Calculations on In impurity at the Σ5 (310)[001] symmetric tilt grain boundary in face-centered cubic Cu (solute on the Cu site 1.6 Å away from the interface plane, boundary area of 0.81 nm² per solute atom) with DFT-r2SCAN (remark: this method missed its lab check) yield an E_seg vs. substitutional solute in bulk Cu (E_seg < 0: segregation favored) of -0.37 eV.